{"compound": "Li2PdTl", "space_group": "F-43m", "method": "GGA-PBE", "cell volume per atom [Å3/atom]": 17.1}